Computed values

HISS gives a (010)-oriented ZnCd5O6 surface in C2/m, monoclinic (slab thickness = 14.7 Å) an electron affinity χ of 4.05 eV. PBEsol predicts that a (110)-oriented BiNiO4 surface in I4_1md, tetragonal (slab thickness = 4.7 Å) has a valence band maximum below the vacuum level of 6.53 eV. r²SCAN predicts that BiAuCs2 in Cmcm, orthorhombic has a lattice parameter along the a axis of 11.90 Å, a cell length b of 8.029 Å and a c of 7.490 Å. HSEsol predicts that a (11-20)-oriented RuLiRbF6 surface in P312, trigonal (slab thickness = 5.3 Å) (remark: doubtful: the run may have ended in a false, metastable or unconverged electronic or spin state) has a valence band maximum below the vacuum level of 7.66 eV. r²SCAN gives Sc substituting for Sn in Cu2ZnSnSe4 in I-42m (1 in 4) a calculated energy gap between occupied and unoccupied states of 0.000 eV. GAM gives SnMnMg in P4/nmm, tetragonal a near-Fermi-level density of states (DOS, window half-width ≈ 0.4 eV) of 0.570 states/eV per atom, a spin polarization ratio near the Fermi energy of -39.41 % and a maximum site-projected spin moment of 3.803 Bohr magnetons. PBEsol gives a neutral C vacancy (site 3 of 4) in SnSi7C8 in C2 (48-atom cell) (remark: doubtful: the cell isn't fully relaxed) a total spin moment ms of the cell of 1.964 Bohr magnetons and a maximum site-projected spin moment of 0.125 Bohr magnetons. r²SCAN gives a P dopant on an As site (site 4 of 4) in ordered In0.75Ga0.25As in Pm, monoclinic (1 in every 16 substituted) a substitution energy E_sub of 0.02 eV. r²SCAN predicts that a (11-20)-oriented ScYCTe surface in P6_3mc, hexagonal (slab thickness = 9.2 Å) has a surface energy per unit area of 1.01 J/m². PBEsol predicts that Pd2Mo3N in P4_132, cubic has a near-Fermi-level density of states (DOS, window half-width ≈ 0.4 eV) of 0.544 states/eV per atom. TM gives AlLiRb2H6 in Fm-3m, cubic a calculated bandgap energy of 2.53 eV. PBEsol gives Sn2CaTe3 in P-3m1, trigonal (remark: without LO-TO splitting) a maximum zone-center phonon frequency (no LO-TO splitting) of 185 cm^-1. r²SCAN gives a Mo dopant on a W site (site 1 of 2) in W3O8 in P2/c, monoclinic (1 in every 12 substituted) a lattice parameter along the a axis of 4.946 Å, a cell length b of 5.831 Å, a c of 10.54 Å, a mean distance between the dopant and its 6 nearest neighbours of 2.059 Å and a lattice volume change on a per-atom basis of 0.429 %. r²SCAN predicts that a neutral vacancy on the Al sublattice (site 5 of 5) in Al5Ga2InN8 in P3m1, trigonal (calculated in a cell of 64 atoms) (remark: doubtful: the moment doesn't fit the electron count, so bands are partly filled on this k-mesh) has a total spin moment ms of the cell of 2.528 Bohr magnetons and a maximum site-projected spin moment of 0.528 Bohr magnetons. HSE06 gives an As dopant on a Se site (next to 4 Ca) in MgCa2BaSe4 in Cmcm, orthorhombic (1 in every 16 substituted) a substitution energy E_sub of 2.78 eV. LDA gives the (11-20) surface of YCu3P2 in P-3m1 (3.9 Å film) an electron affinity χ of 4.43 eV. PET-OMat-S (machine-learned potential) gives Fe13Ga3 in Amm2 a ΔHf of -0.07 eV atom⁻¹. SCAN+rVV10 predicts that the (100) facet of KMnCl3 (potassium manganese trichloride) in P4/mbm, tetragonal (slab thickness = 10.3 Å) (remark: not the ground state) has an electron affinity χ of 3.49 eV. optB88-vdW predicts that a Cr dopant on a Mn site in MnW2Ti in F-43m, cubic (1 in every 8 substituted) (remark: doubtful: it includes the strain energy of another functional's geometry) has a substitution energy E_sub of 0.30 eV. MACE-MPA-0 (machine-learned potential) gives neutral Sr on the Y site in Pb6YSr in Fm-3m, cubic (32-atom host supercell, chemical potentials taken from the elemental phases) a formation energy of -0.45 eV. PBEsol gives a neutral vacancy on the Sc sublattice in ScRbTe2 in P6_3/mmc, hexagonal (32-atom host supercell, chemical potentials taken from the elemental phases) a formation energy of 5.49 eV. LDA gives Se substituting for Br in WOBr2I2 in C2/m (1 in 10) a near-Fermi-level density of states (DOS, window half-width ≈ 0.4 eV) of 0.343 states/eV per atom. PET-OMAD-S (machine-learned potential) gives Mg2Sc2Cu in I4/mmm a ΔHf of -0.13 eV atom⁻¹. PET-OMAD-S (machine-learned potential) predicts that neutral As on the S site (site 1 of 2) in AgSAsO in P2_1, monoclinic (32-atom host supercell, chemical potentials taken from the elemental phases) has a formation energy of 1.39 eV.